Ta4Co3Au2 (space group I4/mmm) was studied in DFT-r2SCAN, where its stabilization energy of the lowest collinear or noncollinear state relative to the ferromagnet equals 0.0 meV per magnetic atom.